- monoclinic ordered AgBiSe0.5Te1.5 (#12): r²SCAN mass density 7.914 g/cm³, average nearest-neighbor distance 2.913 Å, a 14.49 Å, b lattice parameter 4.397 Å, length of lattice vector c 7.369 Å, β angle of the conventional unit cell 101.7 °
- VRhPtZn (I-4m2): r²SCAN mass density 12.45 g/cm³, average nearest-neighbor distance 2.657 Å, average nearest-neighbor distance around V (CN = 12) 2.698 Å